Calculated properties

* GaZr$_{3}$S$_{3}$ (P2$_{1}$/m): r²SCAN rigidity modulus 48 GPa, modulus of elasticity in tension 120 GPa
* KPt$_{2}$Se$_{3}$ (R$\bar{3}$m): r2SCAN+rVV10 rigidity modulus 17 GPa, modulus of elasticity in tension 45 GPa
* SrMgSi$_{2}$ (Pnma): r²SCAN rigidity modulus 45 GPa, modulus of elasticity in tension 107 GPa
* TaNb$_{2}$W$_{2}$ (Cmcm): r²SCAN rigidity modulus 57 GPa, modulus of elasticity in tension 158 GPa
* In$_{2}$SiTe$_{6}$ (C2/c): r2SCAN+rVV10 rigidity modulus 11 GPa, modulus of elasticity in tension 26 GPa
* Ag7Sn3 (C2/m): r2SCAN+rVV10 rigidity modulus 20 GPa, modulus of elasticity in tension 56 GPa
* HfZr$_{2}$C$_{3}$ (P$\bar{3}$m1): DFT-LDA rigidity modulus 183 GPa, modulus of elasticity in tension 442 GPa
* Ti$_{2}$NbSi (P4$_{2}$/n): r²SCAN rigidity modulus 86 GPa, modulus of elasticity in tension 218 GPa
* Ba$_{2}$SeO$_{5}$ (I4mm): r2SCAN+rVV10 rigidity modulus 19 GPa, modulus of elasticity in tension 51 GPa
* Fe$_{2}$CoPdPt$_{4}$ (P4mm): r²SCAN rigidity modulus 86 GPa, modulus of elasticity in tension 228 GPa
* Pd$_{4}$Al$_{3}$Si (R3): r²SCAN rigidity modulus 74 GPa, modulus of elasticity in tension 194 GPa
* Ho$_{4}$In$_{3}$ (R$\bar{3}$): r2SCAN+rVV10 rigidity modulus 28 GPa, modulus of elasticity in tension 72 GPa